Calculated properties

With transition-state theory on r²SCAN+rVV10, we obtain for the reaction SiH3* + H* → SiH2* + H2(g) (elimination from an adsorbed fragment; the group's H leaves with the other site's H) at the two atoms of one dimer (Si-SiH3 and Si-H) on 2×1-reconstructed Si(001), otherwise H-terminated (cell cross-section 2.36 nm² parallel to the surface) (remark: not checked against measurements) a common logarithm of the reaction rate constant over the barrier (s⁻¹) at T = 400 °C of -5.5, a common logarithm of the reaction rate constant over the barrier (s⁻¹) at T = 600 °C of -0.8, a common logarithm of the reaction rate constant over the barrier (s⁻¹) at T = 800 °C of 2.1 and a common logarithm of the reaction rate constant over the barrier (s⁻¹) at T = 1000 °C of 4.1.
With transition-state theory on ωB97M-V//r²SCAN+rVV10, we obtain for the reaction SiHCl3(g) → SiHCl2* + Cl* (dissociative adsorption) at the two atoms of one dimer (bare Si and bare Si) on otherwise H-covered Si0.5Ge0.5(001)-2×1 (2.46 nm² cell) (remark: r2SCAN+rVV10 missed its lab check on barriers; one random arrangement of the alloy) a base-10 logarithm of the rate constant (s⁻¹) at 800 °C, with the adsorbed state as the initial state of 10.6 and a base-10 logarithm of the rate constant (s⁻¹) at 1000 °C, with the adsorbed state as the initial state of 10.8.
Calculations on the reaction O-Sn(NMe2)3* + NH3 → O-Sn(NH2)(NMe2)2* + HNMe2 (co-reactant's ligand exchange; following O-H* + Sn(NMe2)4 → O-Sn(NMe2)3* + HNMe2; the grafted Sn is bonded to one O of the surface) on hydroxylated α-cristobalite SiO2(101) with 4.9 single silanols per nm² (cell cross-section 1.63 nm² parallel to the surface) with transition-state theory on RPBE//r²SCAN+rVV10 (remark: r2SCAN+rVV10 missed its lab check on barriers; the products lie above the transition state) yield a base-10 logarithm of the rate constant (s⁻¹) at 300 °C, with the adsorbed state as the initial state of 5.1 and a base-10 logarithm of the rate constant (s⁻¹) at 400 °C, with the adsorbed state as the initial state of 6.1.
Calculations on the ligand transfer O* + COF2 → O-COF* + F*, which hands F to a top Hf atom (originally bonded to 5 O) on clean amorphous HfO2 surface (simulation cell with a 1.19 nm² cross-section parallel to the surface) with transition-state theory on RPBE//r²SCAN+rVV10 (remark: not checked against measurements; one patch of a glass that a learned potential made) yield a base-10 logarithm of the forward rate constant in s⁻¹ at 150 °C, with the adsorbed state as the initial state of 10.7, a base-10 logarithm of the forward rate constant in s⁻¹ at 250 °C, with the adsorbed state as the initial state of 11.0 and a base-10 logarithm of the forward rate constant in s⁻¹ at 350 °C, with the adsorbed state as the initial state of 11.2.